First-principles data

Calculations on an O atom (in C9H17N2O3Zr; bonded to 2 O) of the adsorbed product of the step O-Zr(C5H5)(NMe2)2* + O3 → O-Zr(C5H5)(NMe2)(NMeCH2-OOOH)* (earlier: ZrCp(NMe2)3 binds at O-H and loses NMe2 as HNMe2) on SiO2(101) (α-cristobalite, single SiOH: 4.9 nm⁻²) (coverage 0.61 × 10¹⁴ cm⁻²) with r²SCAN on r²SCAN+rVV10 geometries (remark: the product may have lower forms; less sure, as electrons probably drifted into a level that the hole pulls down) yield a screening electrons gained by the adsorbate with the core hole (Bader count, which overstates charge transfer) of 0.09.